TASK run on interstitial H near the interface between nitrided SiO2 and the (11-20) face of 4H-SiC, site in a-SiO2 at 4.9 Å from interface no. 2, bound to 1 O in the +1 state and to 1 Si in the -1 state (remark: one site in one model; a metastable level in HSE06; the same calculation in HSE06 missed its lab check) finished: +1/0 trap level above the valence band edge of 4H-SiC = 2.15 eV